Computed values

Within DFT (LDA), Br substituting for O (site 1 of 3) in YCrO4F [C2/m] (1 in 16) (remark: doubtful: it includes the strain energy of another functional's geometry) is found to have a substitution energy of 2.34 eV.